DFT results

RPBE on r²SCAN geometries gives Ga on Ta's site in amorphous Ir45Ta55 (mean over sites) (remark: the same calculation in r2SCAN missed its lab check; a learned potential made the glass; some hops end in hardly any well; only 2 sites gave a value; sites were chosen for an easy hop of the host's atom) a ΔQ relative to Ta self-diffusion (ΔEm − Eb, vacancy mechanism, Eb > 0 for attraction) of -0.20 eV.